With HSE06, we obtain for B incorporated on the C sublattice complexed with P incorporated on the C sublattice in 4H-silicon carbide (4H polytype, charge +1, spin 1/2, on the quasi-cubic site of C and the quasi-cubic site of C, about C1 symmetry, nucleus: Si with 3 C at 1.87 to 1.88 Å and 1 B at 2.01 Å, 2.01 Å from the atom with the most spin) (remark: the isotropic part lacks core polarization) an isotropic ²⁹Si hyperfine coupling a of -38.3 MHz and an axial ²⁹Si hyperfine coupling b (A∥ = a + 2b) of -23.4 MHz.
Calculations on substitutional As complexed with substitutional Se in diamond cubic silicon (charge 0, spin 1/2, about C3v symmetry, nucleus: Si with 4 Si at 2.36 Å, 3.68 Å from the atom with the most spin, mean of 6 alike) with HSE06 (remark: probably depends on the cell's size; the isotropic part lacks core polarization) yield an isotropic ²⁹Si hyperfine coupling a of -14.6 MHz and an axial ²⁹Si hyperfine coupling b (A∥ = a + 2b) of -0.69 MHz.